DFT results

Crystal	Case	Theory	Remark	Average BEC of W along a [e]	Mean tungsten dynamical effective charge along the b axis [e]	Mean Born effective charge Z*cc of W [e]	Mean oxygen dynamical effective charge along the b axis [e]
anatase polymorph of TiO2 with 2 La and 1 W incorporated substitutionally at Ti sites for every 8 formula units	relaxed to zero stress, lowest-energy configuration sampled, SG P1, axes as in ideal anatase, a ≤ b	PBEsol on r2SCAN+rVV10 geometries	not checked against measurements; the anatase cell is probably only metastable; the anatase cell is partly reconstructed	8.44	6.29	6.22	-2.50